Q: What does hybrid DFT (HSE06) give for Ag2AuCl5 in P-1?
A: The calculated minimum direct band gap is 2.31 eV.

Q: What does r²SCAN+rVV10 give for LuTlSCl2 in Pnma?
A: The cell volume per atom is 26 A^3/atom.

Q: What does DFT (r2SCAN) give for Zn14Ru3Ba2 in R-3m?
A: The magnetic moment is 0.1 μB/atom.

Q: What does DFT (r2SCAN) give for Gd2Re2Si2C in C2/m?
A: The maximum atomic magnetic moment μ_max is 7.01 μ_B, the magnetization is 0.00 T, the magnitude of the spin polarization at the Fermi level is 0.0 % and the energetic preference for ferromagnetism over the lowest-lying alternative ordering is -1 meV per magnetic atom.